Ti$_2$CTeSe in Cmcm, orthorhombic was studied in LDA (remark: doubtful: it includes the strain energy of another functional's geometry), where its mixing enthalpy with respect to I4/mmm Ti$_2$CTe$_2$ and I4/mmm Ti$_2$CSe$_2$ equals 5.155 meV atom⁻¹.